crystal  observed  functional  calculated energy gap [eV]
chalcopyrite CuGaS<sub>2</sub>  band gap 2.5 eV (chalcopyrite)  DSH  2.80